Simulation summary

Mg2CdCl6 [P-31m, No. 162] was studied in PBE+D3(BJ), where its mean electron mass equals 0.48 electron masses.
A sheet of In2Ga2SSe3 [Cm] (1 layer) was studied in PBE+D3, where its mean electron mass equals 0.17 electron masses.
An isolated sheet of Mo2SSe2Te [P2_1/m, No. 11] (number of layers: 2) was studied in PBE+D3(BJ) (remark: doubtful), where its mean electron mass equals 0.68 electron masses.
Sc3Al2N5 [Immm, No. 71] was studied in DFT-LDA, where its mean electron mass equals 0.30 electron masses.
K4Br3Cl [Im-3m] was studied in r2SCAN+D4, where its mean electron mass equals 0.36 electron masses.
Bi4Sb4S6Te5Se [Pm, No. 6] was studied in DFT-LDA, where its mean electron mass equals 0.37 electron masses.
An isolated sheet of rhombohedral boron nitride (1-layer-thick film) was studied in LDA (VWN), where its mean electron mass equals 0.93 electron masses.
Na2Mg2SbP [Cm, No. 8] was studied in AM05, where its mean electron mass equals 0.11 electron masses.
Within r2SCAN+D3(BJ), Ga4TeSe3 [Cm, No. 8] is found to have a mean electron mass of 0.17 electron masses.
Ti4PdPt3Sn4 [P-43m] was studied in DFT (PBEsol), where its mean electron mass equals 1.21 electron masses.
LiNbO3 [C2/m] was studied in DFT (PBEsol) (remark: doubtful), where its mean electron mass equals 1.39 electron masses.
Ge3SnSi2N8 [Pm, No. 6] was studied in PBEsol+D3, where its mean electron mass equals 0.32 electron masses.
Within PBE+D3(BJ), an isolated sheet of BiSb5Te9 [Cm, No. 8] (1-layer-thick film) is found to have a mean electron mass of 0.10 electron masses.
ZrSnSe4 [I-4, No. 82] was studied in DFT (PBEsol), where its mean electron mass equals 0.67 electron masses.
Ba5Sr3Zn4S12 [Pm] was studied in DFT (PBE), where its mean electron mass equals 0.49 electron masses.
Within revPBE, ScInGa2Al4O12 [P1] is found to have a mean electron mass of 0.35 electron masses.
Within r2SCAN meta-GGA, an isolated sheet of Al4Te2SeS is found to have a mean electron mass of 0.45 electron masses.
A sheet of AgBiOCl2 [Cmcm] (1 layer) was studied in rev-vdW-DF2, where its mean electron mass equals 0.47 electron masses.
stishovite (SiO2) [P42/mnm] was studied in r2SCAN meta-GGA, where its mean electron mass equals 0.44 electron masses. Measurements on SiO2 (amorphous) find an electron mass of 0.5 m_e (film, tunnelling effective mass, thermally grown thin oxide, Fowler-Nordheim tunnelling).
Cr2F3Cl3 [R3, No. 146] was studied in LDA+U, where its mean electron mass equals 4.78 electron masses.
Within DFT (PBE), HfGeSn2O8 [Immm, No. 71] is found to have a mean electron mass of 0.25 electron masses.
In2AlGaZn2O8 [R3m, No. 160] was studied in r2SCAN meta-GGA, where its mean electron mass equals 0.26 electron masses.
Within DFT-LDA, InGaS2 [P63mc] is found to have a mean electron mass of 0.15 electron masses.
Within r2SCAN+D3(BJ), HfZrSe4 [P2/c] (remark: doubtful) is found to have a mean electron mass of 0.50 electron masses.